At the r²SCAN+rVV10 level, melt-quenched amorphous SnO2-Al2O3 (molar ratio 83:17) (remark: a learned potential made the glass) shows an average Z*(Al) of 2.97 e, an average Z*(O) of -2.02 e and an average Z*(Sn) of 4.08 e.
According to r²SCAN+rVV10, melt-quenched amorphous Si0.53Al0.47O1.24N0.35 (remark: a learned potential made the glass) has an average Z*(Al) of 2.77 e, an average Z*(N) of -2.12 e, an average Z*(O) of -1.81 e and an average Z*(Si) of 3.19 e.
According to r²SCAN+rVV10, melt-quenched amorphous Ga2O3-ZnO-WO3 (molar ratio 36.1:44.9:19) (remark: a learned potential made the glass) has an average Z*(Ga) of 2.98 e, an average Z*(O) of -1.96 e, an average Z*(W) of 5.15 e and an average Z*(Zn) of 2.22 e.
At the r²SCAN+rVV10 level, melt-quenched amorphous Si0.51B0.49O1.15N0.4 (remark: a learned potential made the glass) shows an average Z*(B) of 2.06 e, an average Z*(N) of -1.90 e, an average Z*(O) of -1.65 e and an average Z*(Si) of 3.25 e.
At the r²SCAN+rVV10 level, amorphous Hf70Sr19Zr11 oxide (remark: a learned potential made the glass) shows an average Z*(Hf) of 4.85 e, an average Z*(O) of -2.45 e, an average Z*(Sr) of 2.60 e and an average Z*(Zr) of 4.97 e.
At the r²SCAN+rVV10 level, melt-quenched amorphous B0.6C0.17N0.15H0.08 (2.468 g/cc) (remark: a learned potential made the glass) shows an average Z*(B) of 1.11 e, an average Z*(C) of -1.77 e, an average Z*(H) of -0.07 e and an average Z*(N) of -2.37 e.
At the r²SCAN+rVV10 level, melt-quenched amorphous Se38Ge35Te27 (remark: a learned potential made the glass) shows an average Z*(Ge) of 2.27 e, an average Z*(Se) of -1.56 e and an average Z*(Te) of -0.70 e.
According to r²SCAN+rVV10, melt-quenched amorphous SnO2-Ga2O3-In2O3 (18.4 mol% Ga2O3 and 13.2 mol% In2O3, balance SnO2) (remark: a learned potential made the glass) has an average Z*(Ga) of 3.08 e, an average Z*(In) of 3.37 e, an average Z*(O) of -2.07 e and an average Z*(Sn) of 4.07 e.
At the r²SCAN+rVV10 level, melt-quenched amorphous Se46S31Ge23 (remark: a learned potential made the glass) shows an average Z*(Ge) of 2.45 e, an average Z*(S) of -1.09 e and an average Z*(Se) of -0.49 e.
At the r²SCAN+rVV10 level, melt-quenched amorphous Ta2O5-HfO2-ZrO2 (molar ratio 37:34.2:28.8) (remark: a learned potential made the glass) shows an average Z*(Hf) of 5.28 e, an average Z*(O) of -2.46 e, an average Z*(Ta) of 5.84 e and an average Z*(Zr) of 5.42 e.
At the r²SCAN+rVV10 level, amorphous As30Ge26Te44 (remark: a learned potential made the glass) shows an average Z*(As) of 0.17 e, an average Z*(Ge) of 1.95 e and an average Z*(Te) of -1.25 e.
According to r²SCAN+rVV10, melt-quenched amorphous In2O3/Ga2O3-doped ZnO (12 mol% In2O3 and 7.8 mol% Ga2O3) (remark: a learned potential made the glass) has an average Z*(Ga) of 2.84 e, an average Z*(In) of 3.16 e, an average Z*(O) of -2.06 e and an average Z*(Zn) of 2.09 e.
At the r²SCAN+rVV10 level, amorphous In74Al13Hf13 oxide (remark: a learned potential made the glass) shows an average Z*(Al) of 2.87 e, an average Z*(Hf) of 4.77 e, an average Z*(In) of 3.26 e and an average Z*(O) of -2.17 e.
According to r²SCAN+rVV10, melt-quenched amorphous Al2O3-Y2O3-Sc2O3-La2O3 (28 mol% Y2O3, 13 mol% Sc2O3 and 9 mol% La2O3, balance Al2O3) (remark: a learned potential made the glass) has an average Z*(Al) of 2.71 e, an average Z*(La) of 4.00 e, an average Z*(O) of -2.13 e, an average Z*(Sc) of 3.50 e and an average Z*(Y) of 3.66 e.
According to r²SCAN+rVV10, melt-quenched amorphous HfO2-BaO-Al2O3 (molar ratio 71.7:19.6:8.7) (remark: a learned potential made the glass) has an average Z*(Al) of 2.85 e, an average Z*(Ba) of 2.81 e, an average Z*(Hf) of 4.68 e and an average Z*(O) of -2.33 e.
According to r²SCAN+rVV10, amorphous Ge51Ti49 oxide (remark: a learned potential made the glass) has an average Z*(Ge) of 3.80 e, an average Z*(O) of -2.09 e and an average Z*(Ti) of 4.56 e.
At the r²SCAN+rVV10 level, melt-quenched amorphous Al0.53B0.47O1.19N0.21 (remark: a learned potential made the glass) shows an average Z*(Al) of 2.79 e, an average Z*(B) of 2.10 e, an average Z*(N) of -1.96 e and an average Z*(O) of -1.73 e.
At the r²SCAN+rVV10 level, melt-quenched amorphous SiO2-CaO-B2O3 (molar ratio 44.3:42:13.6) (remark: a learned potential made the glass) shows an average Z*(B) of 2.15 e, an average Z*(Ca) of 2.36 e, an average Z*(O) of -1.72 e and an average Z*(Si) of 3.09 e.
At the r²SCAN+rVV10 level, melt-quenched amorphous S50Sb35Se8Ge7 (remark: a learned potential made the glass) shows an average Z*(Ge) of 2.74 e, an average Z*(S) of -1.95 e, an average Z*(Sb) of 2.63 e and an average Z*(Se) of -1.75 e.
According to r²SCAN+rVV10, melt-quenched amorphous ZrO2-Al2O3 (molar ratio 87:13) (remark: a learned potential made the glass) has an average Z*(Al) of 3.02 e, an average Z*(O) of -2.45 e and an average Z*(Zr) of 5.10 e.
According to r²SCAN+rVV10, melt-quenched amorphous In2O3-HfO2-SnO2 (molar ratio 44.9:43.5:11.6) (remark: a learned potential made the glass) has an average Z*(Hf) of 4.89 e, an average Z*(In) of 3.33 e, an average Z*(O) of -2.29 e and an average Z*(Sn) of 4.06 e.
At the r²SCAN+rVV10 level, melt-quenched amorphous SiO2-La2O3-ZrO2 (molar ratio 59.4:14.3:26.3) (remark: a learned potential made the glass) shows an average Z*(La) of 4.07 e, an average Z*(O) of -2.06 e, an average Z*(Si) of 3.35 e and an average Z*(Zr) of 4.73 e.
According to r²SCAN+rVV10, melt-quenched amorphous Se58Sb42 (remark: a learned potential made the glass) has an average Z*(Sb) of 3.03 e and an average Z*(Se) of -2.19 e.
At the r²SCAN+rVV10 level, melt-quenched amorphous Si0.55Al0.45O1.06N0.48 (remark: a learned potential made the glass) shows an average Z*(Al) of 2.80 e, an average Z*(N) of -2.19 e, an average Z*(O) of -1.88 e and an average Z*(Si) of 3.23 e.